Calculated properties

SiGe (#146), at 2.5 GPa | LDA | calculated band gap 0.00 eV [measured: Si0.5Ge0.5 (alloy, amorphous): optical gap 1.43 eV (film, hydrogenated a-Si,Ge:H, about 50 at.% Ge, magnetron sputtered, Tauc plot)]